Simulation summary

r²SCAN run on LaPdZn in Pnma finished: bulk elastic modulus = 77 GPa
GGA-PBEsol run on FeRuSc10 in P-1, No. 2 finished: bulk elastic modulus = 67 GPa
GGA-PBEsol run on O6ScTaTi in P42nm, No. 102 finished: bulk elastic modulus = 216 GPa
SevenNet-0 (machine-learned potential) run on Ba6F2NO3 in C2/m, No. 12 finished: bulk elastic modulus = 51 GPa
PET-MAD-S 1.6 (machine-learned potential) run on Au2Ge2MgSr in P-3m1, No. 164 finished: bulk elastic modulus = 67 GPa
MACE-MPA-0 (machine-learned potential) run on GaNi3RuY4 in Cm, No. 8 finished: bulk elastic modulus = 83 GPa
PET-OMat-S (machine-learned potential) run on Hf5MoSi4 in P4/m, No. 83 finished: bulk elastic modulus = 157 GPa
PET-OMat-S (machine-learned potential) run on N7Nb4TaV2 in P-6m2, No. 187 finished: bulk elastic modulus = 317 GPa
SevenNet-l3i5 (machine-learned potential) run on Y4Ni3PdAs4 in Pmm2 finished: bulk elastic modulus = 109 GPa
GGA-PBEsol run on Ca5Ga2In in I4/mcm, No. 140 finished: bulk elastic modulus = 32 GPa
PET-OMAD-S (machine-learned potential) run on Au5Hf in C2/m, No. 12 finished: bulk elastic modulus = 155 GPa
PET-MAD-S 1.6+D3(BJ) (machine-learned potential) run on AlBiO8V2 in P-1, No. 2 finished: bulk elastic modulus = 92 GPa
PET-MAD-S 1.6 (machine-learned potential) run on CHfNNb in P3m1, No. 156 finished: bulk elastic modulus = 248 GPa
GGA-PBEsol run on B3V in C2/m, No. 12 finished: bulk elastic modulus = 279 GPa
PET-OMAD-S (machine-learned potential) run on LaY5Bi6 in C2/m finished: bulk elastic modulus = 53 GPa
GGA-PBEsol run on BeCd3SeTe3 in Cm, No. 8 finished: bulk elastic modulus = 46 GPa